Calculated properties

tetragonal SnZnCuAgTe$_4$ (I$\bar{4}$) (temperature: 300) was studied in Boltzmann equation in r2SCAN+rVV10, where its direction-averaged lattice contribution to the thermal conductivity at 300 K from Boltzmann transport theory at the r2SCAN level equals 3.38 W/mK, its smallest principal value of the lattice thermal conductivity tensor at 300 K from the Boltzmann transport equation with r²SCAN equals 3.05 W/mK, its κ$_{ph}$ anisotropy ratio (max/min, 300 K, r2SCAN-BTE) equals 1.16, its r2SCAN BTE mode-averaged phonon linewidth normalized by frequency at 300 K equals 2.13 % and its coherence fraction κ$_C$/(κ$_P$ + κ$_C$) at 300 K from r2SCAN BTE calculations equals 2.36 %.
NdMn4Si2 (P42/mnm) (temperature: 300) was studied in Boltzmann equation in r2SCAN (remark: without scattering by electrons or spins; metallic, and in good metals electrons carry most of the heat; the lattice part leaves out scattering by electrons, so may be too high), where its direction-averaged lattice contribution to the thermal conductivity at 300 K from Boltzmann transport theory at the r2SCAN level equals 8.06 W/mK, its smallest principal value of the lattice thermal conductivity tensor at 300 K from the Boltzmann transport equation with r²SCAN equals 7.06 W/mK and its κ$_{ph}$ anisotropy ratio (max/min, 300 K, r2SCAN-BTE) equals 1.42.